Ba2ZrTiO6 [P4/mmm] by DFT-PBEsol -> ΔE_f -3.28 eV per atom
rhombohedral perovskite AlLaO3 by DFT-PBE (remark: doubtful: it includes the strain energy of another functional's geometry) -> ΔE_f -3.27 eV per atom [lab value: formation enthalpy -3588 kJ/mol for La2Al2O6 (298 K)]